First-principles data

Formula	Space group	System	Functional	Remark	Result
NiSi$_2$ (nickel silicide)	Fm$\bar{3}$m, No. 225	Pt on the Si site	PBEsol on r²SCAN geometries	not checked against measurements; may not be converged with the cell's size	heat of solution of platinum (references: bulk Pt and bulk Si) -0.98 eV
bare Ru(0001)	-	Cr atom (bonded to 6 C, and to 3 Ru of the surface) of intact adsorbed Cr(CO)6, coverage 0.99 per nm²	r²SCAN ΔSCF on r²SCAN+rVV10 geometries	not checked against measurements; at best metastable, as a reacted form is lower; less sure for a transition metal in a compound	XPS chemical shift of Cr 2p3/2 vs. Cr bonded to 6 C in Cr(CO)$_6$(g) (adsorbate-free surface work function added) -2.32 eV; chromium 2p3/2 chemical shift (initial-state part, relative to chromium bonded to 6 C in Cr(CO)$_6$ vapour, after adding the work function of the surface without adsorbates) 0.28 eV; final-state (FS) term of the Cr 2p3/2 CLS (ref. Cr bound to 6 C in Cr(CO)$_6$ gas, adsorbate-free surface WF added) -2.60 eV
the gas-phase ligand exchange Hf(CH3)3F + Al(CH3)3 → Hf(CH3)4 + Al(CH3)2F	-	-	collision-limit rate theory on ωB97M-V//ωB97X-D3(BJ)	not checked against measurements; no saddle was found, and the real rate may be far lower	log10 P$_{rxn}$ per collision (upper limit, 100 °C, high-P limit) -5.9; log10 P$_{rxn}$ per collision (upper limit, 200 °C, high-P limit) -4.6; log10 P$_{rxn}$ per collision (upper limit, 300 °C, high-P limit) -3.8; log10 P$_{rxn}$ per collision (upper limit, 400 °C, high-P limit) -3.3
bixbyite Y$_2$O$_3$	-	pair made of Ca on the Y site and an O vacancy, charge -1, on the Y site with 6 O at 2.28 Å, atom: O with 3 Y at 2.21 to 2.30 Å and 1 Ca at 2.37 Å, 2.4 Å from the defect	r2SCAN	leaves out electrons in basins with no nucleus	ground-state Bader charge of O -1.47 e; change in O Bader charge relative to the perfect crystal 0.00 e
Ga-doped antipolar orthorhombic Pbca ZrO$_2$ with 12.5% Ga on the cation sites and 3.12% charge-compensating O vacancies on the O sites	-	film constrained in plane to the (111) net of the polar phase, biaxially strained by 0%, own lowest-energy orientation, alloy modeled by one Zr$_{28}$Ga$_4$O$_{62}$ SQS	HSE06 on r²SCAN+rVV10 geometries	not checked against measurements	calculated band gap (counting any defect levels) 5.2 eV
diamond cubic Si	Fd-3m	In on Si's site next to interstitial Cr, charge +1, spin 2, about Cs symmetry, nucleus: Si with 3 Si at 2.34 to 2.37 Å, 1 In at 2.58 Å and 1 Cr at 2.85 Å, 2.85 Å from the atom with the most spin	HSE06	-	∫(ρ↑ − ρ↓) dV over the atom's Voronoi cell 0.047 electrons; spin-up minus spin-down s occupation in the atom's PAW sphere 0.002 electrons; PAW-sphere p spin population of the atom 0.011 electrons; integrated d spin density inside the atomic PAW sphere 0.002 electrons
amorphous HfOF2	-	reaction Hf(NMe2)* + F* + Ga(NMe2)3(g) → Hf(NMe2)2* + GaF(NMe2)2(g) at a top Hf atom (originally bonded to 6 F), 1.39 nm² cell	ωB97M-V//r²SCAN+rVV10	not checked against measurements; one site of one small amorphous model	energy change on ligand uptake -0.20 eV
amorphous ternary oxide containing indium and gallium in a mole ratio of 1 to 2	-	O atom (neighbours Ga at 1.82 Å (which has 4 O), Ga at 1.84 Å (4 O); 3.78 Å from the defect) at an O vacancy (charge 0; the missing O was bonded to 2 In and 1 Ga; nearest metals In at 1.6 Å, Ga at 1.8 Å, In at 2.7 Å, Ga at 3.0 Å and Ga at 3.3 Å)	r2SCAN	not checked against measurements; a learned potential made the glass; with the core hole its sign may differ	initial-state O 1s core-level binding energy shift relative to the O average in the defect-free film -0.14 eV; initial-state O 1s core-level binding energy shift relative to the same atom in the defect-free structure -0.46 eV